Bi4Si3O12 (I-43d), Zr substituting for Bi, 1 in 8 by r2SCAN => ΔE_sub -3.53 eV